First-principles data

GGA-PBE gives the c-BN(110) surface (film thickness 5.1 Å) a surface energy per unit area of 2.67 J m⁻².
PBE+D4 gives the monoclinic ZnMg₂Si₂(001) surface [P2/c] (film thickness 6.7 Å) a workfunction of 3.75 eV.
GGA-PBEsol predicts that the rhombohedral GaCu₂Sr(112̄0) surface [R3̄m] (film thickness 4.2 Å) has a workfunction of 3.31 eV.
r²SCAN predicts that rhombohedral Al₂Bi₃Ga₃O₁₂ [R3] (remark: doubtful: it includes the strain energy of another functional's geometry) has an E_mix (ref. Bi₃AlO₆ and Ga₃AlO₆, both R3) of 38.16 meV per atom.
GGA-PBEsol gives CsRbSnCl6 [F-43m] a calculated density of 3.416 g cm⁻³, an average distance from each atom to its closest neighbor of 2.708 angstrom, a cell parameter a of 10.22 angstrom, an average distance between Cs and its 12 nearest neighbours of 3.617 angstrom and an average distance between Rb and its 12 nearest neighbours of 3.617 angstrom.
DFT-LDA predicts that the EuGe2-type CaSi₂(112̄0) surface [P3̄m1] (film thickness 3.9 Å) has a D(E) averaged from about 0.2 eV below to about 0.2 eV above EF of 0.362 states/eV per atom.
revPBE gives monoclinic GaAl₃O₆ [Cm] (remark: doubtful: it includes the strain energy of another functional's geometry) an E_mix (ref. Al₂O₃ and Ga₂O₃, both C2/m) of 19.53 meV per atom.
r²SCAN gives the (010) surface of GaAl2Bi3 [Imm2] (20.2 Å film) a computed smallest valence-to-conduction band gap at the same k-point of 0.238 eV.
GGA-PBE predicts that the (001) surface of maslovite (BiPtTe) (film thickness 6.8 Å) has a surface energy per unit area of 0.40 J m⁻².
LDA+U predicts that a 2D sheet of tetragonal SnCuO₂ [P4mm] (1 monolayer) has a workfunction of 5.49 eV.
r²SCAN gives the cubic Zn₂PdAu(110) surface [Fm3̄m] (film thickness 4.4 Å) (remark: doubtful) a D(E) averaged from about 0.2 eV below to about 0.2 eV above EF of 0.293 states/eV per atom.
vdW-DF-C09 predicts that ZnAg3 [P63/mmc] (remark: doubtful: the cell and its end members may not have kept one structure) has a mixing energy relative to Zn and Ag in the P63/mmc structure of -60.66 meV per atom.
PW91 predicts that the (0001) surface of Li2MnO2 [P-3m1] (15.7 Å film) (remark: doubtful: it includes the strain energy of another functional's geometry) has a surface energy per unit area of 0.47 J m⁻².
GGA-PBE predicts that tetragonal In₅As₂Sb₃ [I4̄m2] has a polycrystalline shear modulus in the Voigt-Reuss-Hill approximation of 20.86 GPa, a modulus of elasticity (Hill average) of 53.46 GPa, a c11 of 72.83 GPa, a c12 of 18.47 GPa, a c13 of 31.19 GPa and a c33 of 58.86 GPa.
GGA-PBEsol gives the tetragonal Re₂Ta(110) surface [I4/mmm] (film thickness 11.1 Å) a workfunction of 4.81 eV.
GGA-PBEsol predicts that Bi_Mo in tetragonal MoTiN [I4₁md] (with 10% bismuth) has a lattice parameter c of 8.356 angstrom, a mean distance between the dopant and its 3 nearest neighbours of 2.517 angstrom and a ΔV_atom/V_atom of 4.689 %.
PET-OMat-S (machine-learned potential) predicts that neutral V_Si (site 2 of 3) in monoclinic Ge₃Si₅ [C2/c] (Si-rich case, periodic cell with 32 atoms) has an energy of formation of 2.98 eV.
SCAN gives the orthorhombic MoWGeSi₃(010) surface [Amm2] (film thickness 9.1 Å) a D(E) averaged from about 0.2 eV below to about 0.2 eV above EF of 0.430 states/eV per atom.
GGA-PBEsol gives Zn substituting for Al in YScAlN3 [P3m1] (1 in 4) a cell parameter a of 3.206 angstrom, a lattice parameter c of 7.669 angstrom, a mean distance between the dopant and its 6 nearest neighbours of 2.239 angstrom and a ΔV_atom/V_atom of 1.187 %.
GGA-PBE predicts that monoclinic CuAgCs₂O₂ [C2/m] has a volume of 29.4 A^3/atom.
r2SCAN+rVV10 predicts that neutral Ptᵢ in trigonal PtS₂ [P3̄m1] (S-rich case, periodic cell with 27 atoms) (remark: doubtful: it relaxed to a cell whose proportions differ from the given one's by over 8%) has an energy of formation of 3.62 eV.
r²SCAN gives the MnP-type PdGe(001) surface [Pnma] (film thickness 9.3 Å) a workfunction of 4.63 eV.
GFN1-xTB (tight binding) predicts that SnGe [P63mc] has a volume of 28.3 A^3/atom.
GGA-PBEsol gives the (0001) surface of AuAg3 [P63/mmc] (7.0 Å film) a computed bandgap of 0.00 eV.